{"formula": "Sn₈TeS₃Se₄", "case": "nanosheet", "xc": "PET-OMAD-S (machine-learned potential)", "remark": "doubtful: the cell and its end members may not have kept one structure", "mixing energy relative to isostructural Sn₂SSe and Sn₂TeSe sheets [meV/atom]": 0.178}